We ran r²SCAN on a Ga-site vacancy close to the HfO2/GaAs(110) interface (3.3 Å toward the GaAs interior from interface 2, at the lower (110) face of GaAs against HfO2, 4 As neighbour shell) (remark: one site in one model; a metastable level in HSE06; a broken-symmetry spin state; the same calculation in HSE06 missed its lab check) and found that its trap energy ET − EV for the -1/-2 transition, with respect to the GaAs valence band is 0.14 eV.
When a vacant arsenic site near the boundary between the Al2O3 overlayer and gallium-terminated GaAs(001) (1.7 Å from interface 1 toward the GaAs bulk, top cation-terminated (001) GaAs/Al2O3 boundary, bonds to 4 Ga) is calculated with HSE (remark: one site in one model; one charge is only metastable; the defect moves or rebonds away from this site; includes a wider rearrangement of the stack; not converged with the cell's size; this method missed its lab check), the trap energy ET − EV for the +3/+2 transition, with respect to the GaAs valence band is -0.43 eV, the (+3/+2) charge transition level below the CBM of GaAs is 1.68 eV, the ε(+3/+2) − E_VBM, a-Al2O3 is 2.33 eV, the (+3/+2) charge transition level below the CBM of amorphous Al2O3 is 3.11 eV, the trap energy ET − EV for the -1/-2 transition, with respect to the GaAs valence band is 1.50 eV and the (-1/-2) charge transition level below the CBM of GaAs is -0.25 eV.